Computed values

| formula | method | rigid work of separation [J/m^2] | interfacial spacing [Å] | contact work function [eV] | change in vacuum level upon adsorption of the 2D material [eV] |
|---|---|---|---|---|---|
| monolayer PtS2 on IrO2(110) | r²SCAN+rVV10 | 0.470 | 2.20 | 5.98 | -0.239 |
| ML WSi2N4 in contact with Ti(11-20) | r²SCAN+rVV10 | 0.717 | 2.41 | 3.33 | -0.355 |
| monolayer GaTe on ZrC(100) | r²SCAN+rVV10 | 0.399 | 3.34 | 4.10 | -0.0644 |
| ML MoSi2N4 in contact with Ag(111) | r²SCAN+rVV10 | 0.460 | 3.04 | 4.56 | -0.985 |